compound; symmetry; system; method; remark; result
BaMn2V2O8; R-3, #148; -; HSE06 hybrid DFT; -; "high-frequency dielectric constant 4.09; refractive index 2.02; optical birefringence 0.073; normal-incidence reflectivity from ε∞ 0.114; electronic part of the polarisability (αel) 21.0 Å³ per formula unit"
ZnVAsO6; P-31c, #163; positive charge carriers (holes); HSE06 + spin-orbit coupling; -; "thermoelectric power at 900 K and a carrier density of 1e+18 cm⁻³ 827 μV K⁻¹; thermoelectric power at 900 K and a carrier density of 1e+19 cm⁻³ 629 μV K⁻¹; thermoelectric power at 900 K and a carrier density of 1e+20 cm⁻³ 431 μV K⁻¹; thermoelectric power at 900 K and a carrier density of 1e+21 cm⁻³ 233 μV K⁻¹"
Rb2PdC2; P-3m1, #164; -; r2SCAN + spin-orbit coupling; -; undoped electrical conductivity over relaxation time at 900 K 0.0012 ×10¹⁸ per Ω m s
Cu6SnWS8; F-43m, #216; -; r2SCAN meta-GGA; -; "phonon contribution to the Helmholtz free energy (T = 50 K) 38 meV/atom; phonon contribution to the Helmholtz free energy (T = 100 K) 34 meV/atom; phonon contribution to the Helmholtz free energy (T = 200 K) 17 meV/atom; phonon contribution to the Helmholtz free energy (T = 298 K) -11 meV/atom; phonon contribution to the Helmholtz free energy (T = 600 K) -136 meV/atom; phonon contribution to the Helmholtz free energy (T = 1000 K) -361 meV/atom"
high-pressure orthorhombic FeP4; -; -; r2SCAN meta-GGA; -; "conduction-band Fröhlich electron–phonon coupling constant 0.188; electron polaron binding energy Ep 9.3 meV; m*_pol (electron) 0.66 mₑ; average ħω_LO 49 meV"
LaVO3; Imma, #74; -; r2SCAN+U; has imaginary modes; "largest imaginary phonon frequency -421 cm-1; maximum phonon frequency 693 cm-1"
Ga2Al2Sb2O9; Pbam, #55; -; r2SCAN meta-GGA; -; "phonon contribution to the Helmholtz free energy (T = 50 K) 74 meV/atom; phonon contribution to the Helmholtz free energy (T = 100 K) 73 meV/atom; phonon contribution to the Helmholtz free energy (T = 200 K) 64 meV/atom; phonon contribution to the Helmholtz free energy (T = 298 K) 50 meV/atom; phonon contribution to the Helmholtz free energy (T = 600 K) -30 meV/atom; phonon contribution to the Helmholtz free energy (T = 1000 K) -190 meV/atom"
SrLaNiO4; Cmcm, #63; -; r2SCAN+U; may be too low, without LO-TO splitting; maximum phonon frequency 660 cm-1
CuCdAlTe3; Cm; -; r2SCAN and r2SCAN+rVV10; signs depend on the cell's orientation; "EO coefficient r11 -4.38 pm/V; EO coefficient r33 3.13 pm/V; EO coefficient r31 2.79 pm/V; EO coefficient r53 2.62 pm/V; EO coefficient r21 2.32 pm/V; EO coefficient r42 -2.11 pm/V"
BaY3(BO3)4; R32, #155; -; r2SCAN meta-GGA; -; "mean on-site force constant Φii of Ba 89 N/m; mean on-site force constant Φii of Y 170 N/m; mean on-site force constant Φii of B 563 N/m; mean on-site force constant Φii of O 283 N/m"
Mg6HfO8; Fm-3m, #225; -; r2SCAN meta-GGA; -; "conduction-band Fröhlich electron–phonon coupling constant 1.86; electron polaron binding energy Ep 154 meV; m*_pol (electron) 0.54 mₑ; average ħω_LO 81 meV"
Ag2GeTe3; Cc, #9; -; HSE06 + spin-orbit coupling; -; "S_undoped(300 K) -311 μV K⁻¹; S_undoped(600 K) -161 μV K⁻¹; S_undoped(900 K) -80 μV K⁻¹"
Sr3BN3; P4/mmm; at 300 K; r2SCAN meta-GGA; -; "lattice thermal conductivity κL in the a direction 5.5 W/m·K; phonon thermal conductivity along b 5.5 W/m·K; lattice thermal conductivity along the c axis 3.3 W/m·K"
FeV3(PO4)6; R3, #146; -; r2SCAN+U and HSE06; signs depend on the cell's orientation; "piezoelectric polarisation per unit strain, e11 -0.12 C/m2; piezoelectric polarisation per unit strain, e14 0.27 C/m2; piezoelectric polarisation per unit strain, e15 0.28 C/m2; piezoelectric polarisation per unit strain, e22 0.23 C/m2; piezoelectric polarisation per unit strain, e31 0.29 C/m2; piezoelectric polarisation per unit strain, e33 0.02 C/m2"
CaScS2F; P4/nmm, #129; -; r2SCAN meta-GGA; -; "centroid of the Ca-projected phonon DOS 205 cm-1; centroid of the Sc-projected phonon DOS 200 cm-1; centroid of the S-projected phonon DOS 222 cm-1; centroid of the F-projected phonon DOS 291 cm-1"
B4C; Cm, #8; -; r2SCAN meta-GGA; -; "explicit (electron-phonon) part of the temperature derivative of the energy gap at room temperature -0.21 meV/K; electron-phonon zero-point renormalization of the band gap (fixed lattice) -215 meV; electron-phonon renormalization of the band gap at room temperature (fixed lattice) -240 meV"
Ca5Al2Sb6; Pbam, #55; -; r2SCAN meta-GGA; -; "bandgap temperature coefficient dE_g/dT at room temperature -0.16 meV/K; zero-point renormalisation (ZPR) of Eg -42 meV; vibrational correction to the energy gap at room temperature including zero-point motion -69 meV; Eg(300 K) − Eg(0 K) -27 meV; average electronic dielectric constant 11.80"
PdB2O4; I-42d, #122; -; r2SCAN meta-GGA; -; "Raman shift Δν̃ of the most intense peak 605 cm-1; area percentage of the strongest Raman peak 16; Raman scattering efficiency S of the strongest mode 280 ×10⁻⁹ per cm per sr; total Raman scattering efficiency S 1800 ×10⁻⁹ per cm per sr; average electronic dielectric constant 4.16"
Al5Sb3Te3; Pmm2; at 300 K; r2SCAN+rVV10; -; "lattice thermal conductivity κL 8.2 W/m·K; lattice thermal conductivity κl in the absence of isotopic disorder 8.6 W/m·K; κL at 100 nm grain size 4.7 W/m·K; phonon thermal diffusivity 6.6 mm²/s; isochoric heat capacity per unit volume 1.24 MJ/(m³ K); heat-capacity-weighted anharmonic linewidth-to-frequency ratio in percent 0.47"
Pb2Se5; P1, #1; -; HSE06 + spin-orbit coupling; -; "intrinsic Seebeck coefficient at room temperature with DOS scattering -40 μV K⁻¹; intrinsic Seebeck coefficient at 600 K with DOS scattering -31 μV K⁻¹; intrinsic Seebeck coefficient at 900 K with DOS scattering -108 μV K⁻¹"
NiIr7; Fm-3m; -; r2SCAN meta-GGA; -; "mean on-site force constant Φii of Ni 126 N/m; mean on-site force constant Φii of Ir 241 N/m"
SrB2C2; I4/mcm; -; HSE06 + spin-orbit coupling; -; "intrinsic carrier concentration at 600 K 2.9e+16 per cm³; intrinsic carrier concentration at 900 K 8.7e+17 per cm³"
RhIn3; P42/mnm, #136; Rh 3d5/2 core electrons; HSE06 hybrid DFT; -; XPS binding energy referenced to EF 305.43 eV
CaP; P-62m; -; r2SCAN meta-GGA; signs depend on the cell's orientation; piezoelectric strain coefficient d11 -1.4 pC/N